formula & symmetry & experimental value & method & remark & result \\
\hline
GaP & P63/mmc & GaP (F-43m): shear modulus 56.5 GPa, Young's modulus 142 GPa & optB88-vdW & - & modulus of rigidity (Hill average) 19.02 GPa; Young's modulus (Voigt–Reuss–Hill average) 49.08 GPa; C11 183.8 GPa; C12 75.24 GPa; C13 2.35 GPa \\
InGaSe₂ & Cm & - & LDA & doubtful: it includes the strain energy of another functional's geometry & ΔE_f -0.5 eV atom⁻¹ \\
Ga₄P₃As & Cm & GaP0.75As0.25 (alloy, F-43m): band gap 2.12 eV (300 K, indirect, single-crystal epitaxial film, optical measurement) & HSE & - & computed energy gap 2.1 eV \\
Co3Cu4Ga & P3m1 & - & SevenNet-0 (machine-learned potential) & - & ΔE_f 0.1 eV atom⁻¹ \\